We ran r2SCAN on TiVAs (titanium vanadium arsenide) (space group I4/mmm, no. 139) and found that its ΔHf is -0.86 eV per atom.
We ran r2SCAN on LiCu₃O₃ (lithium copper oxide) (space group P4/mmm, no. 123) and found that its ΔHf is -0.95 eV per atom.
We ran r2SCAN+rVV10 on BaGa₂SnSe₆ (barium gallium tin selenide) (space group P1, no. 1) and found that its ΔHf is -0.99 eV per atom.
We ran HSEsol on CuSe₂Br (space group P2₁/c, no. 14) and found that its ΔHf is -0.29 eV per atom.